Simulation summary

According to r2SCAN, Ga2SbP (I-42d) has an electron-phonon coupling strength calculated with r2SCAN for 0.1 added electrons per atom of 0.76, a logarithmic moment ω_log of the r2SCAN Eliashberg spectral function at a doping level of 0.1 e⁻/atom of 8.5 meV, a superconducting critical temperature Tc at an electron doping of 0.1 per atom (anisotropic theory, r2SCAN) of 3.8 K and a SC transition temperature (r2SCAN, electron-doped, 0.1 e⁻/atom) of 3.8 K.
According to r2SCAN, Al2S3 (R-3m, No. 166) has an electron-phonon coupling strength calculated with r2SCAN for 0.1 added electrons per atom of 0.28, a logarithmic moment ω_log of the r2SCAN Eliashberg spectral function at a doping level of 0.1 e⁻/atom of 22.3 meV, a superconducting critical temperature Tc at an electron doping of 0.1 per atom (anisotropic theory, r2SCAN) of 0.0 K and a SC transition temperature (r2SCAN, electron-doped, 0.1 e⁻/atom) of 0.0 K.